Simulation summary

formula; symmetry; functional; mean plasma frequency [eV]
hexagonal HfKSe2; P63/mmc; r2SCAN, from the Fermi surface; 3.71
monoclinic La5B2O2N4; C2/m; r2SCAN+rVV10, from the Fermi surface; 2.72
Ti2NCl2; R-3m; r2SCAN, from the Fermi surface; 3.56
rhombohedral Ta5Pb4Te2Se8; R3m; r2SCAN+rVV10, from the Fermi surface; 3.68